First-principles data

[GW (G0W0@r²SCAN)] K2PdO2 (Immm): calculated E_g^dir = 3.90 eV, Z factor at the valence band edge = 0.74, quasiparticle residue at the bottom of the conduction band = 0.76, calculated band gap including spin-orbit coupling = 3.68 eV, calculated direct band gap with SOC = 3.90 eV
[HSE06] CaZnF₄ (P2₁/c): calculated E_g^dir = 7.43 eV, calculated band gap including spin-orbit coupling = 7.36 eV
[HSE06] MnIn₂F₅ (Pbcn): calculated E_g^dir = 0.50 eV
[r²SCAN+rVV10] C₁₈H₃₀Ag₆N₄O₁₈S₂ (P1̄): calculated E_g^dir = 2.08 eV
[HSE06] Mn4O3F5 (Imm2): calculated E_g^dir = 0.65 eV
[HSE06] Sr₅Ti₅O₁₃ (P1̄): calculated E_g^dir = 0.90 eV
[HSE06] GaSiTe (R3̄m): calculated E_g^dir = 1.62 eV, calculated band gap including spin-orbit coupling = 1.08 eV, calculated direct band gap with SOC = 1.53 eV
[r²SCAN+rVV10] C₁₆H₁₃IOSe (P1̄): calculated E_g^dir = 2.70 eV, calculated band gap including spin-orbit coupling = 2.64 eV
[HSE06] Sr₂CoPtO₆ (P1̄): calculated E_g^dir = 0.60 eV
[HSE06] Ag5MgSbO6 (P-31c): calculated E_g^dir = 1.13 eV, calculated band gap including spin-orbit coupling = 1.12 eV, calculated direct band gap with SOC = 1.12 eV
[r²SCAN] CaYbNBr (R3m): calculated E_g^dir = 0.12 eV, calculated band gap including spin-orbit coupling = 0.00 eV
[HSE06] Na₃Li₂AgCl₆ (C2/m): calculated E_g^dir = 5.09 eV, calculated band gap including spin-orbit coupling = 4.94 eV
[HSE06] AlIrO₄ (Cmmm): calculated E_g^dir = 1.11 eV
[HSE06] Na₃PdSc₃O₈ (R3̄m): calculated E_g^dir = 3.38 eV, calculated band gap including spin-orbit coupling = 3.38 eV
[HSE06] C₁₅H₁₄FNO₂ (C2): calculated E_g^dir = 3.75 eV, calculated band gap including spin-orbit coupling = 3.54 eV
[HSE06] TlPuO₄ (P2₁/c): calculated E_g^dir = 3.01 eV
[r²SCAN+rVV10] KPuS₂ (R3̄m): calculated E_g^dir = 0.78 eV, calculated band gap including spin-orbit coupling = 0.38 eV
[GW (G0W0@HSE06)] HgGaSbTe (R3m): calculated E_g^dir = 0.33 eV, Z factor at the valence band edge = 0.75, quasiparticle residue at the bottom of the conduction band = 0.76
[r²SCAN] SrAgPoF (P4/nmm): calculated E_g^dir = 1.03 eV, calculated band gap including spin-orbit coupling = 0.44 eV
[HSE06] Sr3AtO7 (Cm): calculated E_g^dir = 2.24 eV, calculated band gap including spin-orbit coupling = 2.16 eV
[HSE06] Rb(NH3)2Cl (Ibam): calculated E_g^dir = 6.31 eV, calculated band gap including spin-orbit coupling = 6.09 eV
[r²SCAN+U] TlNpF₅ (Immm): calculated E_g^dir = 2.80 eV, calculated band gap including spin-orbit coupling = 2.56 eV
[HSE06] Sr2CeMnO6 (P21/c): calculated E_g^dir = 3.77 eV
[HSE06] double perovskite Ba₂DyNbO₆ (remark: 4f levels left out): calculated E_g^dir = 4.49 eV